Calculated properties

compound	space group	theory	volume [Å³/atom]
ZrSnS2Se2	P2/m	LDA	23.0
ordered SrAl$_{0.5}$In$_{0.5}$Sn	P6$_3$mc, No. 186	PBEsol	29.0
rocksalt BaO	Fm$\bar{3}$m, No. 225	PBE+D3(BJ)	21.9
HfGeSi4N8	Pm	PBEsol	11.8